Within harmonic transition-state theory on optB88-vdW//rev-vdW-DF2, the dissociation of adsorbed SiBr3N(CH3)2 into adsorbed N(CH3)2 and SiBr3 on Si-terminated hexagonal MoSi2(10-11) (remark: the same calculation in rev-vdW-DF2 missed its lab check on barriers; the surface itself rearranges; a lower path, on which other bonds change too, may exist) is found to have a log10 of the backward rate constant in site⁻¹ s⁻¹ at 300 °C and unit coverages of -3.6. Within transition-state theory on r2SCAN+rVV10, the reaction Ru(dmbd)(CO)3 → Ru(dmbd)(CO)2* + CO (Ru(dmbd)(CO)3 = tricarbonyl(2,3-dimethylbutadiene)ruthenium) at a full inhibitor layer of (dimethylamino)trimethylsilane (bound by SiMe3(NMe2) + H* → SiC3H9* + C2H7N; 2.8 per nm²), less one molecule per cell, on amorphous SiO2 with 4.1 OH per 100 Å² of surface (surface cell area 1.45 nm², p = 10 Pa) (remark: not checked against measurements; a spectator ligand has slipped on or left its metal; from a constrained structure, not a true saddle; one patch of a glass that a learned potential made; the constraint may raise the top; the slab has a lower form; the true top may be higher; with estimated vibrations) is found to have a base-10 logarithm of the per-site net rate in s⁻¹ at 150 °C, assuming no competing reactions of -30.8, a base-10 logarithm of the per-site net rate in s⁻¹ at 250 °C, assuming no competing reactions of -25.6 and a base-10 logarithm of the per-site net rate in s⁻¹ at 350 °C, assuming no competing reactions of -22.0. Within r2SCAN, carbon incorporated on the nitrogen sublattice paired with the hydrogen interstitial in cubic BN (charge 0, atom: N with 4 B at 1.55 to 1.58 Å, 1.9 Å from the defect) is found to have a N Bader charge q (ground state) of -2.18 e and a change in N Bader charge relative to the perfect crystal of 0.01 e. Within r2SCAN+rVV10//rev-vdW-DF2, CH2OH on Si-terminated NiSi2(111) (remark: the same calculation in rev-vdW-DF2 missed its lab check) is found to have a formation energy w.r.t. CH4(g) + H2O(g) + H2(g) of 0.82 eV. The (132) surface plane of CoSi2 (CaF₂ structure, non-reconstructed, cut off-axis from (111), complete Si–Co–Si sandwich atop each terrace, step-edge termination with the third lowest PBEsol energy midway between the Si-rich and Co-rich limits, fewest neighbors on Co (4), 1 fewer Si per edge repeat than bulk and terraces account for) was studied in r2SCAN+rVV10 on rescaled PBEsol geometries (remark: not checked against measurements), where its E_surf (chemical potentials midway between the pure elements' limits) equals 2.49 J m-2. Within r2SCAN, interstitial oxygen paired with interstitial oxygen in c-In2O3 (charge state -2) is found to have a Bader effective charge of an individual O atom at a distance of 4.1 Å from the defect center of -1.28 e, a Bader effective charge of an individual In atom at a distance of 4.2 Å from the defect center of 1.96 e, a Bader effective charge of an individual O atom at a distance of 4.3 Å from the defect center of -1.28 e and a Bader effective charge of an individual O atom at a distance of 4.6 Å from the defect center of -1.28 e. Within r2SCAN+rVV10//rev-vdW-DF2, Al(CH3)2ClF adsorbed on Al/Rh-terminated RhAl(110) (remark: the same calculation in rev-vdW-DF2 missed its lab check) is found to have a formation energy relative to Al(s), CH4(g), HCl(g), HF(g) and H2(g) of -2.96 eV. Cr on Ga's site in β-Ga2O3 [C2/m] (charge +1, spin 1, on the Ga site with 6 O at a mean 2.00 Å, about Cs symmetry) was studied in DD-PBE0 on HSE06 geometries, where its total spin population on the Cr atoms equals 2.01 electrons, its total spin population on the Ga atoms equals 0.03 electrons and its total spin population on the O atoms equals -0.05 electrons. The reaction C6H5S* + H2 → PhSH + H* at a full inhibitor layer of benzenethiol (bound by PhSH + OH* → C6H5S* + H2O; 2.7 per nm²) on amorphous Al2O3 with 7.2 OH per 100 Å² of surface (surface cell area 1.11 nm²) was studied in r2SCAN+rVV10 (remark: this method missed its lab check on layers' densities and losses; a higher saddle may lie on the way; includes a surface proton's move; one patch of a glass that a learned potential made; other bonds change too; the reference surface relaxed to a lower form; the slab has a lower form), where its E_a from the adsorbed state equals 1.27 eV. a slab model of the tetragonal ZrO2 (100) surface (P42/nmc, free-standing, 8 cation layers) (indexed with a = 3.6 Å, b = 3.6 Å, c = 5.2 Å, coverage of 2 H2O per 37 Å² on each surface) was studied in PBEsol on r2SCAN+rVV10 geometries (remark: the same calculation in r2SCAN+rVV10 missed its lab check), where its E_surf (mean of both faces, relative to the crystal and free H2O at 0 K) equals 0.12 J m-2. Within rev-vdW-DF2 on r2SCAN+rVV10 geometries, the reaction Al-N + NH3 → Al-NH2 + H-N of one molecule with one Al-N bond in non-crystalline AlN (on average for 3 bonds taken as representative) (remark: the same calculation in r2SCAN+rVV10 missed its lab check on reaction energies; a learned potential made the glass; the search is unsure in glasses with a metal; many such bonds gave no path; at some sites the attacked bond doesn't fully break; at some sites it includes a lasting rearrangement of the glass) is found to have a reaction energy relative to the gas-phase molecule and the pristine glass (negative = exothermic) of 2.46 eV. Within HSE06, Ga0.75Sc0.25N (wurtzite), Lu content 16.7% of cation sites (fully relaxed Ga28Sc12Lu8N48 supercell, one special quasi-random structure) (remark: not checked against measurements) is found to have a lattice parameter a of 3.377 Å and a c-axis lattice parameter of 5.209 Å.